Computed values

We ran DFT-HSE06 on monoclinic Ba<sub>2</sub>SrZn<sub>2</sub>P<sub>4</sub> in C2/m and found that its theoretical band gap E<sub>g</sub> is 0.5 eV.
When MoCoNi2 in I-4m2 is calculated with DFT-r2SCAN, the real dielectric function ε<sub>1</sub>(633 nm) is 9.6 and the ε″(633 nm) is 42.
When C15H14BrN in Cc is calculated with r2SCAN+rVV10 shifted to the HSE06 gap, the energy at which direct absorption first reaches 1 per micrometre is 3.44 eV, the theoretical absorption onset relative to the band gap is 0.04 eV, the energy at which direct absorption first reaches 10 per micrometre is 3.47 eV, the α<sub>dir</sub>(589 nm) is 0.00 per μm and the limiting efficiency of a 0.5-micrometre-thick solar cell based on the direct absorption spectrum is 1.2 %.
When triclinic C<sub>7</sub>H<sub>6</sub>CuMo<sub>2</sub>N<sub>4</sub>O<sub>7</sub> in P-1 is calculated with r2SCAN+rVV10, the electron effective mass at 23° from [1−1−1] is 20 m_0, the electron effective mass at 17° from [110] is 27 m_0 and the electron effective mass at 7° from [101] is 47 m_0.
When orthorhombic Cs<sub>2</sub>VO<sub>4</sub>H in Cmc2<sub>1</sub> is calculated with DFT-r2SCAN, the energy spacing of the two uppermost valence bands is 0.00 eV.
When orthorhombic Sc<sub>4</sub>CO in Imma is calculated with DFT-r2SCAN, the reflectance at a wavelength of 450 nm is 28 %, the reflectance at a wavelength of 550 nm is 46 %, the reflectance at a wavelength of 633 nm is 44 % and the reflectance at a wavelength of 650 nm is 45 %.
When orthorhombic BaPd<sub>3</sub>Sb in Imma is calculated with DFT-r2SCAN, the Fermi-level density of states is 0.34 per eV per atom.
We ran r2SCAN shifted to the HSE06 gap on TmAuSn in F-43m (remark: 4f levels left out) and found that its static index of refraction (electronic only) is 4.14, its ε<sub>∞</sub> is 17.2, its index of refraction at 589 nm is 5.46, its energy at which direct absorption first reaches 1 per micrometre is 1.49 eV, its theoretical absorption onset relative to the band gap is 1.31 eV and its energy at which direct absorption first reaches 10 per micrometre is 1.72 eV.